DFT results

1. InGaZnO4 in the amorphous state, In atom (bonded to 5 O; 3.27 Å from the defect) at interstitial H (charge -1; as H on metal; nearest metals Ga at 1.6 Å, Ga at 2.1 Å, Zn at 3.3 Å, In at 3.3 Å and Ga at 3.3 Å): LAK on r2SCAN geometries (remark: such values missed their lab check, which had only other elements; a learned potential made the glass; usually not the lowest form at this charge) nuclear quadrupole interaction constant C_Q(¹¹⁵In) 279 MHz